Calculated properties

Compound; Space group; Method; E_form [eV per atom]
ordered Ta0.25Nb0.75As0.25P0.75; C2; DFT-r2SCAN; -0.99